Simulation summary

[PBEsol] Si2CGe (R3m), [0001] axis strained uniaxially by -0.5%: density of states within about 0.2 eV of the Fermi level = 0.215 states/eV per atom